Simulation summary

HfMoSn<sub>2</sub>S<sub>8</sub> in No. 12, (001) in-plane biaxial strain of +1.6% | DFT (LDA) | density of states within about 0.4 eV of the Fermi level: 0.472 states/eV per atom
Pt<sub>7</sub>Pd in No. 225, (001) in-plane biaxial strain of +1.5% | EAM (force field) | volume: 15 Å³ per atom